DFT results

PBE predicts that V₃Ga (vanadium-gallium) (space group Pm-3n) (on the lattice of Nb3Ga) has an electronic density of states near the Fermi level (within about 0.2 eV) of 1.568 states/eV per atom.
SevenNet-l3i5 (machine-learned potential) predicts that ordered Ba₀.₅Sr₀.₅GeS₃ (space group P-6m2) has a formation energy from the elements of -0.91 eV per atom.